Computed values

| compound | system | method | remark | kinetic energy of F along the surface normal at t = 62.66 fs [eV] | kinetic energy of F along the surface normal at t = 76.16 fs [eV] |
|---|---|---|---|---|---|
| initially bare amorphous InGaZnO₄, then with 3.4 HF per nm² added | recoil ejection of F from the surface, individual trajectory of fluorine recoiling perpendicularly outward from 0.90 Å below the slab's highest atom, initial kinetic energy 6.529 eV, 1 F–In bond to the surface, 0 K, 1.16 nm² cell | r²SCAN molecular dynamics | the fragment may still share charge with the slab where its flight was stopped; a learned potential made the glass | 1.60 | 1.42 |